Simulation summary

Formula & Symmetry & Functional & Heat of formation [eV per atom] \\
\hline
fcc Ir & Fm-3m & DFT-r2SCAN & 0.00 \\
PdTe3 & P-3m1 & DFT-r2SCAN & -0.21 \\
Pt2PbSb & Pmmn & DFT-r2SCAN & -0.39 \\
Hf2Se6Th & P-31m & r2SCAN+D4 & -1.64 \\
C7PtRe2W6 & P-6m2 & DFT-r2SCAN & -0.12 \\
CoNb2Si2 & C2/m & DFT-r2SCAN & -0.67 \\
MnUO4 (manganese uranate) & Cmmm & r2SCAN+U & -2.99 \\
Cu2LiTi3 & P4/nmm & r2SCAN+rVV10 & -0.06 \\